Simulation summary

Q: What does DFT-r2SCAN give for diffusion of the pair of substitutional Ti and a vacancy on Si sites along the (110) twin boundary in MnP-type NiSi (remark: not checked against measurements)?
A: The segregation energy from the same defect in bulk NiSi (negative if bound) is -1.53 eV.